Simulation summary

clean nickel (111) surface, reaction AlMe3 → AlMe2* + Me* (dissociative adsorption), 0.83 nm² cell by r2SCAN+rVV10 → Al-C distance at the transition state (a bond that the reaction breaks) 2.26 Å, lower bound on the transition state's imaginary frequency 56 cm-1